Computed values

crystal  space group  system  theory  remark  result
Ta  Im-3m  Br migration by the interstitial mechanism  r2SCAN+rVV10 + harmonic transition-state theory on rescaled r2SCAN geometries and vibrations  not checked against measurements; most of the impurity would be trapped at vacancies, so a measured diffusivity would be lower  log10 of the diffusivity in m²/s (100 °C) -16.5; log10 of the diffusivity in m²/s (400 °C) -12.2; log10 of the diffusivity in m²/s (800 °C) -10.3; activation energy of diffusion (Arrhenius slope at 400 °C) 0.71 eV; log10 of the diffusion prefactor D0 in m²/s (400 °C) -6.9
step *Rh(acac)3 → *Rh(CH₃C(O)CHC(CH₂)O)(acac)2 + *H on the (100) facet of rhodium  -  acac: acetylacetonate  optB88-vdW//rev-vdW-DF2  the same calculation in rev-vdW-DF2 missed its lab check  activation barrier from the adsorbed reactant 0.46 eV; energy of the transition state relative to the gas-phase reactant -2.46 eV